Sn at the Ir(111)/β-Si3N4(0001) coincidence interface, solute coverage 1 atom per 1.60 nm², 25:3 coincidence cell, 30° rotation, Si3N4 strained 3.2% and 3.2%; DFT (r2SCAN) (remark: not checked against measurements; an idealized interface, with no sites tried inside the Si3N4; the fracture surfaces are metastable); solute segregation energy to the free Ir fracture surface relative to a substitutional site in bulk Ir (negative if bound) -2.18 eV
Ag solute at the fcc Ir Σ5 (001) twist grain boundary, one impurity atom per 0.74 nm²; DFT (r2SCAN) (remark: not checked against measurements); energy change on moving the solute from a substitutional site in bulk Ir to the free-surface site where cleavage leaves it -1.78 eV